Compound  Symmetry  Case  Theory  Result
hafnon (hafnium(IV) silicate)  -  yttrium substituting for hafnium complexed with a silicon antisite on the hafnium site, charge state -1, Cs symmetry  RPBE at r2SCAN's lattice  average distance between the defect Si and its 4 neighbouring O atoms in a supercell of 96 lattice sites sampled at a single k-point 1.800 angstrom
hexagonal La2O3  P-3m1  Si on La's site next to Sr on La's site, charge 0, C1 but nearly Cs symmetry  r²SCAN  average Si–O bond length over 4 bonds to the defect Si 1.656 angstrom; total spin magnetic moment 0 Bohr magnetons